Simulation summary

Q: What does PBEsol give for cubic CaCu4In (No. 216) (remark: not checked against measurements)?
A: The electron-phonon coupling constant λ is 0.313, the transport electron-phonon coupling constant λ_tr is 0.310 and the logarithmic average phonon energy ω_log is 14.6 meV.

Task: estimate the r²SCAN with spin–orbit coupling result for tetragonal Ta3Be2 (No. 127) (remark: not checked against measurements; the phonons aren't converged).
Answer: electron-phonon coupling constant λ 0.632, transport electron-phonon coupling constant λ_tr (along a) 0.643, transport electron-phonon coupling constant λ_tr (along c) 0.708 and logarithmic average phonon energy ω_log 15.9 meV